Q: What does transition-state theory with Eckart tunneling on ωB97M-V//ωB97X-D3(BJ) give for the gas-phase conversion of SiH2I2 to SiH2ISiHCl2 via silylation by SiH2Cl2 with release of HI (remark: not checked against measurements)?
A: The log10 of the per-collision reaction probability at 100 °C in the high-pressure limit is -35.8, the log10 of the per-collision reaction probability at 200 °C in the high-pressure limit is -29.4, the log10 of the per-collision reaction probability at 300 °C in the high-pressure limit is -25.1 and the log10 of the per-collision reaction probability at 400 °C in the high-pressure limit is -22.1.

Q: What does HISS give for Sc on Hf's site next to a vacancy of O in monoclinic HfO2 (P21/c) (on the O site with 3 Hf neighbours at a mean 2.08 Å, net spin 1 μB at charge 0 and 0 μB at charge -1, in a metastable form at charge -1) (remark: the host also self-traps holes; such values missed their lab check)?
A: The vertical emission energy for radiative hole capture at charge state -1 is 4.18 eV and the vertical absorption energy for exciting a valence band electron to the defect at charge 0 is 6.27 eV.

Q: What does transition-state theory on HSE06-D3(BJ)//r²SCAN+rVV10 with a CCSD(T) cluster correction give for the reaction N-Ti(NH2)(NMe2)2* + NH3 → N-Ti(NH2)2(NMe2)* + HNMe2 (co-reactant's ligand exchange; following N-H* + Ti(NMe2)4 → N-Ti(NMe2)3* + HNMe2 and then N-Ti(NMe2)3* + NH3 → N-Ti(NH2)(NMe2)2* + HNMe2; the grafted Ti is bonded to one NH of the surface) on β-Si3N4(0001) with respective NH2 and NH surface densities of 6.0 and 6.0 nm⁻² (A_cell = 1.50 nm²) (remark: r2SCAN+rVV10 missed its lab check on barriers)?
A: The log_10 r for barrier crossing from the gas phase (r in s⁻¹ per unoccupied site, p = 1 Torr, T = 100 °C) is -7.0, the log_10 r for barrier crossing from the gas phase (r in s⁻¹ per unoccupied site, p = 1 Torr, T = 200 °C) is -5.0, the log_10 r for barrier crossing from the gas phase (r in s⁻¹ per unoccupied site, p = 1 Torr, T = 300 °C) is -3.6, the log_10 r for barrier crossing from the gas phase (r in s⁻¹ per unoccupied site, p = 1 Torr, T = 400 °C) is -2.6, the log10 of the rate constant (s⁻¹) for reaction from the adsorbed state at 100 °C is -0.8 and the log10 of the rate constant (s⁻¹) for reaction from the adsorbed state at 200 °C is 1.9.

Task: estimate the PBE0-D3(BJ) on r²SCAN+rVV10 geometries result for the reaction Si-C + CH3OH → Si-OCH3 + H-C of one molecule with one Si-C bond in amorphous SiBCN with 8% H (modelled as Si28B24N54C8H10) (mean over 3 typical bonds) (remark: the same calculation in r2SCAN+rVV10 missed its lab check on reaction energies; the glass is a bond-switching model; this glass's gap and easiest reactions may be those of defects; many such bonds gave no path; at some sites the attacked bond doesn't fully break).
Answer: ΔEr with respect to the isolated gas molecule and the empty glass host (exothermic if < 0) 2.75 eV

Task: estimate the harmonic transition-state theory on rev-vdW-DF2 result for the reaction SiH2Cl2* → SiH2Cl* + Cl* on Si-terminated TaSi2(10-12) precovered with 6.5 I per nm² (1.53 nm² cell) (remark: this method missed its lab check on clean surfaces' barriers; the surface itself rearranges; an adsorbed state may be short-lived; the layer rearranges into a higher form than its reference, and a lower one may exist; the search may have missed a lower arrangement of the layer).
Answer: lg(k_rev/s⁻¹) at 300 °C, site-normalised, unit coverages 6.9

Task: estimate the r²SCAN on HSE06 geometries result for the Cl-Fe pair (Cl(O)–Fe(Ga)) in monoclinic gallium sesquioxide (charge +1, spin 5/2, on the O site with 3 Ga at a mean 1.91 Å and the Ga site with 6 O at a mean 2.00 Å, about C1 symmetry, nucleus: O with 3 Ga at 1.88 to 2.04 Å and 1 Fe at 2.13 Å, 2.13 Å from the atom with the most spin) (remark: in a test radical the isotropic part was over 25% off the all-electron value).
Answer: isotropic ¹⁷O HFCC -11.0 MHz and anisotropic ¹⁷O hyperfine coupling constant b (A∥ = a + 2b) -2.61 MHz

Task: estimate the r2SCAN meta-GGA result for an O atom (bonded to 3 In and 1 Zn; 3.15 Å from the defect) at an O vacancy with one H 2.6 Å away (charge -1; as H on metal; the missing O was bonded to 2 In and 2 Zn; the metals nearest to the vacant site are Zn at 1.6 Å, In at 1.9 Å, In at 2.1 Å, Zn at 2.5 Å and Zn at 3.5 Å) in a-In–Ga–Zn–O with cation ratio In:Ga:Zn = 2:1:1 (remark: such values missed their lab check; a learned potential made the glass; metals trap two of the electrons, and in HSE06 such forms are almost never as stable as charge +1).
Answer: ¹⁷O quadrupole coupling C_Q (eQV_zz/h) 1.46 MHz and η (EFG) 0.24

Task: estimate the HSE06 hybrid DFT result for the Hf-O pair (Hf(In)–O(i)) in bixbyite diindium trioxide (No. 206) (charge 0, spin 1/2, on the In site with 6 O at a mean 2.19 Å, about C1 symmetry, nucleus: In with 6 O at 2.09 to 2.22 Å, 3.8 Å from the atom with the most spin) (remark: this charge is never the stable one; the isotropic part lacks core polarization).
Answer: A_iso(¹¹⁵In) -41.6 MHz and ¹¹⁵In anisotropic HF coupling A_aniso (A∥ = A_iso + 2A_aniso) 2.95 MHz

Task: estimate the r2SCAN meta-GGA result for Mo substituting for Co at the coincidence interface of Si-terminated CoSi2(111) with Ru(0001) (one solute per 0.86 nm² of interface, lattice-matched at 7:13 surface cells with a 5.2° twist, mismatch strain of 2% and 2% taken up by Ru) (remark: this method missed its lab check; an idealized interface, with no sites tried inside the Ru; the conductor would break within itself first).
Answer: Rice-Wang embrittlement energy per solute atom, signed negative for embrittlers and positive for cohesion enhancers, solute ending up on the CoSi2 fracture surface 0.90 eV and change in ideal work of separation per unit area on solute segregation, solute remaining on the CoSi2 surface 0.17 J/m^2

Q: What does rev-vdW-DF2 give for the band of the bend of OH bonded to Ga (mixed with the bend of OH bonded to two Zn; one mode per cell) at the reacting site before the step O-SiH3* + H2O → O-SiH2(OH)* + H2 (earlier: SiH3(NiPr2) binds at O-H and loses NiPr2 as HNiPr2) on a-InGaZnO4 surface at a coverage of 6.9 OH/nm² (1.2 nm² per periodic cell) (remark: such values missed their lab check in r2SCAN+rVV10; one small patch, and a learned potential made the glass)?
A: The harmonic wavenumber is 824 1/cm.

Task: estimate the DFT (PBEsol) result for the band of the Si-O stretch of OH bonded to Si (mixed with the motion of the slab's own bonds; bend of OH bonded to Si; 7 modes per cell) at the reacting site after the step Sn-O-H* + HfCl4 → Sn-O-HfCl3* + HCl (earlier: SnCl4 binds at O-H and loses Cl as HCl, then H2O replaces the grafted group's Cl with OH, releasing HCl (three times)) on alpha-cristobalite SiO2 (101) surface carrying 4.9 × 10¹⁴ single silanols/cm² (1.6 nm² per periodic cell) (remark: not checked against measurements; the product may have lower forms; rough, from few k-points).
Answer: per-cell infrared absorption intensity summed over x and y in the surface plane 450 km/mol

Q: What does HISS give for an extra germanium atom in an interstitial position near the boundary between HfO2/SiO2 and the (001) face of Si0.75Ge0.25 strained to match silicon (7.0 Å into the Si0.75Ge0.25 from interface 4, the lower (001) face of Si0.75Ge0.25 against SiO2, bonded to 2 Ge + 4 Si at charge +2, bonded to 3 Si at charge -2) (remark: one site in one model; a metastable level in HSE06; the same calculation in HSE06 missed its lab check)?
A: The +2/+1 CTL relative to the Si0.75Ge0.25 VBM is 0.65 eV and the +1/0 CTL relative to the Si0.75Ge0.25 VBM is 0.22 eV.

Q: What does r²SCAN ΔSCF on r²SCAN+rVV10 geometries give for a surface Ti atom (bonded to 9 Ti, and to Cl of the adsorbate; level with the adsorbate-free surface's top heavy atom; one of 5 alike) beside the adsorbed product of the step WCl5 → WCl4* + Cl* on bare Ti(0001) (coverage 0.84 per nm²) (remark: its lab check passed, but had no case like this; the product may have lower forms)?
A: The binding energy of the Ti 2p3/2 photoemission line (zero at the Fermi level, calibrated using one measured line) is 453.75 eV, the Ti 2p3/2 binding energy shift relative to the substrate peak is 0.02 eV, the ΔBE_initial(Ti 2p3/2) vs. substrate peak is 0.15 eV and the Ti 2p3/2 core-level shift from the substrate line (final-state part only) is -0.13 eV.

Q: What does DFT (PBEsol) give for Zn diffusing interstitially in alpha-quartz germanium(IV) oxide (No. 152) (path: the lowest for long-range travel along one line, charge +2) (remark: not checked against measurements)?
A: The migration energy ΔEm is 0.19 eV.

Task: estimate the r2SCAN meta-GGA result for vacancy-mediated diffusion of substitutional Cr paired with a vacancy on the Ni sublattice along the Σ3 (111)[1-10] symmetric tilt boundary of CsCl-type NiAl (remark: not checked against measurements).
Answer: defect segregation energy, E_seg, from the NiAl bulk to the boundary (negative for attraction) -0.52 eV

Q: What does HSE06 hybrid DFT give for the Cl-F pair (Cl(C)–F(i)) in 4H-carborundum (4H polytype, charge -1, spin 1/2, on the hexagonal site of C, about C1 symmetry, nucleus: Cl with 3 Si at 2.03 to 2.53 Å and 1 F at 2.20 Å, part of the defect, 2.53 Å from the atom with the most spin)?
A: The spin-up minus spin-down electron count in the atom's Voronoi cell is 0.024 electrons, the site-projected net spin of s character (PAW sphere) is 0.002 electrons, the Np↑ − Np↓ in the atom's PAW sphere is 0.008 electrons and the integrated d spin density inside the atomic PAW sphere is 0.005 electrons.

Task: estimate the HISS result for an As dangling bond backed by one each of As, Ga and In, with an OH group added, near the interface of Al2O3 on As-terminated In0.5Ga0.5As(001) (In0.5Ga0.5As side of interface 2 with Al2O3 (lower In0.5Ga0.5As(001) face, As-terminated), distance 1.3 Å) (remark: one site in one model; a lower structure may be missing; the passivant also bonds to other atoms; the passivant doesn't stay bonded at the defect; the defect moves or rebonds away from this site; its depth differs with its charge; the same calculation in HSE06 missed its lab check).
Answer: 0/-2 CTL relative to the In0.5Ga0.5As VBM 0.16 eV

Q: What does r2SCAN meta-GGA give for N_O near the a-Al2O3/a-InGaZn4O7 interface (0.3 angstroms inside the Al2O3 (amorphous) from interface 1) (remark: one site in one model; shallow levels aren't counted; includes a wider rearrangement of the stack; a charge that is stable in HSE06 wasn't tried in r2SCAN)?
A: The preferred charge state for a Fermi level at the valence band top of amorphous InGaZn4O7 is 1 e and the q at EF = E_CBM of amorphous InGaZn4O7 is -1 e.

Task: estimate the HSE06 hybrid DFT result for the O-vacancy pair (O(P)–V(In)) in ZB indium monophosphide (charge -1, spin 1/2, about Cs symmetry, nucleus: P with 3 In at 2.51 to 2.53 Å, 3.98 Å from the atom with the most spin, mean of 2 alike).
Answer: spin-up minus spin-down electron count in the atom's Voronoi cell 0.025 electrons, site-projected net spin of s character (PAW sphere) 0.003 electrons and Np↑ − Np↓ in the atom's PAW sphere 0.012 electrons

Q: What does r²SCAN+rVV10 with PBEsol's Born charges and ε∞ give for perovskite BaZrO3 with 2 In for Zr and 1 O vacancy in 8 formula units (lowest arrangement found, stress-free, space group Pmm2, pseudocubic axes a ≤ b ≤ c, single domain at 0 K and fixed strain) (remark: this method missed its lab check; the cell is polar, so this may be a frozen ferroelectric's response; its symmetry isn't settled)?
A: The orientationally averaged static dielectric constant is 41.1, the static dielectric constant along a is 36.5, the static κ along the b axis is 45.7 and the total (ionic + electronic) dielectric constant in the c direction is 41.1.

Q: What does r²SCAN+rVV10 give for polar orthorhombic (Pca21) ZrO2 with Tm on 6.25% of the cation sites and compensating vacancies on 1.56% of the O sites (σ = 0, Zr30Tm2O63 SQS (one configuration), monodomain, direction 1 = longest axis, direction 3 = +P defined from the fluorite structure) (remark: not checked against measurements)?
A: The elastic constant C44 is 82 GPa, the elastic constant C55 is 78 GPa and the elastic constant C66 is 112 GPa.

Task: estimate the DLPNO-CCSD(T)/CBS//B3LYP-D4 plus ωB97M-V/SMD solvation result for the aqueous cleavage of the Si-Si bond of Si(SiH3)(OH)2-SiH3 (a cluster model of silicon) by HF with HCl (3 further explicit waters, etchant at 1 mol/L, its parts already together, associative path) (remark: this method missed its lab check).
Answer: reactant-complex free energy at 25 °C, referenced to the free reactants 11.7 kJ/mol

Q: What does r2SCAN meta-GGA give for an O atom (bonded to 2 In, 1 Ga and 1 Zn; 2.73 Å from the defect) at interstitial H (charge -1; as H on metal; nearest metals Zn at 1.8 Å, In at 1.9 Å, Ga at 2.6 Å, Ga at 3.0 Å and In at 3.0 Å) in a-In–Ga–Zn–O with cation ratio In:Ga:Zn = 3:2:1 (remark: not checked against measurements; a learned potential made the glass; usually not the lowest form at this charge; without the cell's charged background, about 0.2 eV higher per unit of positive charge; with the core hole its sign may differ)?
A: The O 1s binding energy shift in the initial-state approximation, relative to the O mean in the pristine film is 0.38 eV and the initial-state O 1s core-level shift (CLS) from the same atom's binding energy in the pristine structure is -0.31 eV.

Q: What does r2SCAN meta-GGA give for a free-standing [111] nanowire (d = 1 nm) of ScAl (No. 221) (longitudinal transport at 300 K, one 24-atom Al12Sc12 unit per period, from projections onto atom-centered spheres) (remark: partly reconstructed from the ideal cut; magnetic here, unlike the bulk, perhaps spuriously; gapped, so only thermal carriers conduct and the value is very unsure)?
A: The fraction of the ballistic conductance carried by undercoordinated atoms is 76.0 %.